DFT results

1. AuCuBr₂ [P3m1, No. 156]: WC volume per atom 25.1 Å³ per atom